First-principles data

harmonic transition-state theory on rev-vdW-DF2 predicts that CH3C(CH3)(O)N(ads) → CH3C(CH3)O(ads) + N(ads) on the Cu(111) surface (remark: this method missed its lab check on barriers) has a log₁₀ of the forward rate constant k_f (s⁻¹) at 200 °C of 6.3, a log₁₀ of the forward rate constant k_f (s⁻¹) at 300 °C of 7.6, a log₁₀ of the forward rate constant k_f (s⁻¹) at 400 °C of 8.6 and a log10 of the site-normalized backward rate constant in s⁻¹ at unit coverages, 300 °C of 11.5.